Crystal, Case, Theory, Remark, Result
"substitutional iron (Fe_In) near the interface in an amorphous HfO2-on-In3GaZn2O8 stack, both layers amorphous", "at a depth of 0.7 Å in amorphous In3GaZn2O8 from interface 2, 6-fold coordinated by O", HISS, one site in one model; includes a wider rearrangement of the stack, "trap energy E_T − E_V for the +1/0 transition, with respect to the a-In3GaZn2O8 valence band 1.22 eV"
"substitutional nitrogen (N_O) near the interface in an amorphous Al2O3-on-In3GaZn2O8 stack, both layers amorphous", at a depth of 6.9 Å in amorphous In3GaZn2O8 from interface 1, r2SCAN, one site in one model; the glass itself may hold the carrier; includes a wider rearrangement of the stack; the same calculation in HSE06 missed its lab check, "trap energy E_T − E_V for the +5/+3 transition, with respect to the a-In3GaZn2O8 valence band 0.63 eV; trap energy E_T − E_V for the +3/-1 transition, with respect to the a-In3GaZn2O8 valence band 0.80 eV"